compound, symmetry, case, method, remark, substitution energy [eV]
ordered inverse spinel O₄TiZn₂, -, "Hf incorporated on the Ti sublattice, 1 out of 4", r²SCAN, -, -0.78
PbZnSe2, P63mc, "Bi substituting for Pb, 1 in 8", r2SCAN+rVV10, doubtful, 1.13